Calculated properties

crystal	symmetry	case	method	result
CaAu2In	P63/mmc, No. 194	-	GGA-PBEsol	average DOS within approximately ±0.4 eV of the Fermi level 0.385 states/eV per atom
V4MoRh5	P4/mmm, No. 123	point defect Ti_{V} (site 1 of 2), 25% Ti doping	GGA-PBEsol	average DOS within approximately ±0.4 eV of the Fermi level 1.025 states/eV per atom
Ti4VN4	I4/m, No. 87	point defect Mo_{V}, substituted fraction x = 1/4	HSE	average DOS within approximately ±0.4 eV of the Fermi level 0.297 states/eV per atom
La4Cu3S4O4	Fmm2, No. 42	neutral point defect La_{i}, 30-atom host supercell	OFR2	average DOS within approximately ±0.4 eV of the Fermi level 0.125 states/eV per atom
purple plague (AuAl2)	Fm-3m, No. 225	point defect Na_{Al}, 6.25% Na doping	GGA-PBEsol	average DOS within approximately ±0.4 eV of the Fermi level 0.326 states/eV per atom
Mg2HfGa5	C2/m, No. 12	point defect Sn_{Ga} (next to 8 Ga and 4 Hf), substituted fraction x = 1/20	LDA (VWN)	average DOS within approximately ±0.4 eV of the Fermi level 0.400 states/eV per atom
Si3C	P-3m1, No. 164	neutral point defect C_{Si} (next to 3 C), 32-atom host supercell	LAK	average DOS within approximately ±0.4 eV of the Fermi level 0.140 states/eV per atom
Ta2V2Cr7WMo4	I-42m	-	optPBE-vdW	average DOS within approximately ±0.4 eV of the Fermi level 0.650 states/eV per atom
SrSi2	P-3m1	-	r²SCAN	average DOS within approximately ±0.4 eV of the Fermi level 0.183 states/eV per atom; polycrystalline shear modulus in the Voigt-Reuss-Hill approximation 42.97 GPa; Young's modulus (Voigt–Reuss–Hill average) 104.6 GPa; elastic tensor component C11 144.5 GPa; elastic tensor component C12 41.68 GPa; elastic tensor component C13 29.42 GPa
MoSi2-type Ti2Pd	I4/mmm, No. 139	point defect W_{Pd}, substituted fraction x = 1/9	GAM	average DOS within approximately ±0.4 eV of the Fermi level 0.911 states/eV per atom
TiAg2F8	P-3m1	-	r2SCAN+SOC	average DOS within approximately ±0.4 eV of the Fermi level 0.149 states/eV per atom
A15 Cr3Rh	Pm-3n, No. 223	point defect Y_{Rh}, 25% Y doping	r²SCAN	average DOS within approximately ±0.4 eV of the Fermi level 1.131 states/eV per atom